compound, space group, case, functional, remark, result
Y2ScInAl8N12, Cm, -, PBEsol, -, electron effective mass m* 0.36 m_e
BiSbSTe2, "Pm, No. 6", -, PBEsol, without LO-TO splitting, top zone-centre optical mode 228 cm-1
In2GaAsSb2, "Imm2, No. 44", "(010) face, 13.5 Å film", revPBE+D3, -, E_vac − E_VBM 4.21 eV
TiFeSb4, I422, -, WC, -, "near-Fermi-level density of states (DOS, window half-width ≈ 0.2 eV) 0.720 states/eV per atom; spin polarization around the Fermi energy -28.46 %; max. atomic spin moment m_s 2.402 Bohr magnetons"
FeCoTe2, "P-4m2, No. 115", "2D sheet, 2 layers", rev-vdW-DF2, doubtful, energy of cleavage 0.46 J m⁻²
Li4Mg2SiSn, "Cmm2, No. 35", "neutral vacant silicon site, 32-atom cell, from the pure elements", LAK, doubtful: it includes the strain energy of another functional's geometry, E_f 1.75 eV
Mg2Ge3O8, "C2/m, No. 12", "(100) face, 4.9 Å film", r2SCAN, -, surface energy γ 0.97 J m⁻²
Zr2CN, "P4/mmm, No. 123", "neutral carbon on the nitrogen site, 32-atom cell, from the pure elements", PBE, doubtful: it includes the strain energy of another functional's geometry, E_f 1.72 eV